Simulation summary

Q: What does GGA-PBE give for As_{Se} (site 2 of 3) in a sheet of Sn3S2Se3Te (1 in 9)?
A: The a is 3.815 Å, the z_max − z_min of the atomic positions is 3.594 Å, the average distance from the dopant site to its 3 nearest neighbors is 2.700 Å and the per-atom area change ΔA/A_0 is -0.814 %.

Task: estimate the PET-OMAD-S (machine-learned potential) result for the (100) surface of WMoN2 (space group Pnnm) (9.9 Å film).
Answer: surface formation energy 1.93 J m-2

Q: What does GGA-PBE give for the (100) surface of CoPdSi2 (space group P21) (4.6 Å film)?
A: The work function Φ is 4.73 eV.

Task: estimate the PW91 result for ordered InP0.5Sb0.5 (space group R3m) (remark: without LO-TO splitting).
Answer: highest optical phonon frequency at Γ 284 1/cm

Q: What does PET-OMat-S (machine-learned potential) give for ordered NbMoSe1.5S1.5 (space group Pm)?
A: The polycrystalline shear wave velocity is 2.633 km/s and the θ_D from elastic constants is 327.2 K.

Q: What does GGA-PBEsol give for La_{Zr} in ordered Hf0.5Zr0.5O2 (space group Pban) (1 in 4)?
A: The ΔE_sub is 2.84 eV.

Q: What does GGA-PBEsol give for V_{Ge}⁰ (site 3 of 3) in ordered Ge0.375Si0.625 (space group P3m1) (32-atom cell)?
A: The average displacement of first-nearest-neighbor atoms away from the defect site is -0.136 Å and the greatest distance moved by any host atom is 0.424 Å.

Task: estimate the GGA-PBEsol result for the (110) surface of niobium mononitride (NbN) (space group I41md) (7.2 Å film) (remark: doubtful: it includes the strain energy of another functional's geometry).
Answer: surface formation energy 3.06 J m-2

Task: estimate the HSE06@PBE result for the (100) surface of LiP5 (lithium phosphide) (space group Pna21) (5.2 Å film).
Answer: computed bandgap 1.33 eV

Task: estimate the MACE-MPA-0 (machine-learned potential) result for Cd6S4TeSe (space group C222).
Answer: heat of formation -0.60 eV per atom

Task: estimate the r2SCAN meta-GGA result for the (001) surface of Cs2AgF4 (space group I4/mmm) (7.4 Å film).
Answer: work function Φ 4.33 eV

Q: What does HSE06@PBE give for the (100) surface of SrCa2F6 (space group I4/mmm) (7.8 Å film)?
A: The computed smallest valence-to-conduction band gap at the same k-point is 7.636 eV.

Q: What does GGA-PBEsol give for the (010) surface of RhPtO4 (rhodium platinum oxide) (space group Cmmm) (6.4 Å film)?
A: The mean nearest-neighbor separation is 1.957 Å, the distance between the top and bottom atomic planes of the slab is 5.732 Å and the minimum atomic pair distance r_min is 1.917 Å.

Q: What does PBE+D3(BJ) give for 1T-hafnium(IV) selenide (space group P-3m1)?
A: The average volume per atom is 24.2 Å3/atom.

Task: estimate the GGA-PBE result for the CuPt-ordered InSb0.5As0.5 (11-20) surface (4.5 Å film).
Answer: E_vac − E_VBM 4.95 eV

Task: estimate the GGA-PBE result for Hf2O2STe (space group P21).
Answer: harmonic average of the effective mass of holes over crystal directions 0.597 m₀

Q: What does PET-OMat-S (machine-learned potential) give for Sb substituting for Ge (site 5 of 6) in SiGe (space group P3m1) (1 in 18)?
A: The ΔE_sub is 0.77 eV.

Q: What does PBE+U give for the delafossite CoPtO2 (11-20) surface (8.4 Å film) (remark: doubtful: it includes the strain energy of another functional's geometry)?
A: The surface formation energy is 1.67 J m-2.

Task: estimate the GGA-PBEsol result for Cd_{In} (site 3 of 3) in ordered In0.5Al0.5N (space group P3m1) (16.7% Cd) (remark: doubtful: the moment doesn't fit the electron count, so bands are partly filled on this k-mesh).
Answer: computed E_LUMO − E_HOMO 0.000 eV

Q: What does DFT-LDA give for V_{Ga}⁰ (site 3 of 4) in InGa4AlN6 (indium gallium aluminum nitride) (space group Cm) (36-atom cell) (remark: doubtful: the moment doesn't fit the electron count, so bands are partly filled on this k-mesh)?
A: The total magnetization of the cell is 2.739 μB and the maximum local spin moment is 0.403 μB.

Q: What does PET-OMAD-S (machine-learned potential) give for Sn2Si4C3Ge3 (space group P3m1)?
A: The arithmetic mean of the Voigt and Reuss shear moduli is 53.26 GPa, the modulus of elasticity (Hill average) is 136.0 GPa, the elastic stiffness coefficient c11 is 173.5 GPa, the elastic stiffness coefficient c12 is 61.76 GPa, the elastic stiffness coefficient c13 is 56.81 GPa and the elastic stiffness coefficient c33 is 219.0 GPa.

Task: estimate the GGA-PBE result for C_{N} in wurtzite indium(III) nitride (space group P63mc) (12.5% C) (remark: doubtful).
Answer: total magnetization of the cell 0.231 μB and maximum local spin moment 0.075 μB

Task: estimate the GGA-PBE result for As_{N}⁰ in Al3N2As (space group Imm2) (30-atom cell).
Answer: average displacement of first-nearest-neighbor atoms away from the defect site 0.381 Å and greatest distance moved by any host atom 0.449 Å

Task: estimate the PET-MAD-S 1.6 (machine-learned potential) result for Mo_{Hf} in ordered Hf0.25Zr0.25Ti0.5N (space group I4/mmm) (1 in 4).
Answer: ΔE_sub 3.07 eV

Task: estimate the r2SCAN meta-GGA result for ordered Cd0.5Zn0.5Se0.5Te0.5 (space group Cm).
Answer: a 22.58 Å, lattice parameter b 4.319 Å and cell parameter along the c axis 7.493 Å

Task: estimate the r2SCANh result for Ge_{Sb} in Al3As2Sb (space group P3m1) (1 in 4).
Answer: computed E_LUMO − E_HOMO 0.000 eV

Task: estimate the DFT-LDA result for a vanadium atom occupying a Ti lattice site (site 2 of 2) in ordered Hf0.25Ti0.75Si2 (space group C222) (1 in 6).
Answer: density of states within about 0.4 eV of the Fermi energy 0.307 states/eV per atom

Task: estimate the LDA (VWN) result for ordered Ta0.25Nb0.75N (space group C2) (remark: doubtful: it includes the strain energy of another functional's geometry).
Answer: energy relative to the composition-weighted average of NbN and TaN in their I41md forms -2.365 meV atom⁻¹

Task: estimate the GGA-PBE result for the (001) surface of PtNi2 (space group Immm) (15.5 Å film) (remark: doubtful: it includes the strain energy of another functional's geometry).
Answer: surface formation energy 1.98 J m-2

Q: What does PBE+SOC give for the (010) surface of InI (space group Cmcm) (6.2 Å film)?
A: The E_vac − E_VBM is 4.76 eV.

Task: estimate the GGA-PBEsol result for K replacing Rb in Fe₂RbAs₂ (space group I4/mmm) (1-in-5 replacement).
Answer: a 3.694 Å, cell parameter along the c axis 14.40 Å, average distance from the dopant site to its 20 nearest neighbors 3.724 Å and lattice volume change on a per-atom basis -0.819 %

Q: What does HSE06 hybrid DFT give for the wurtzite cadmium(II) oxide (10-10) surface (15.7 Å film)?
A: The electron affinity is 5.20 eV.